Calculated properties

At the PBE+D3(BJ) level, γ-indium(II) selenide (uniaxial strain ∥ [11-20]: -0.8%) shows a harmonic mean of the directional hole effective masses of 0.116 m0, a strain energy per atom of 0.318 meV/atom and a uniaxial stress (+ tensile, − compressive) of -0.433 GPa. As measured, unstrained InSe (γ, R3m) has a hole mass of 0.73 m_e (in the basal plane, photoluminescence).

At the PBEsol level, pyrite-type PtBi2 in Pa-3 (remark: doubtful: it includes the strain energy of another functional's geometry) shows an enthalpy of formation of -0.25 eV/atom.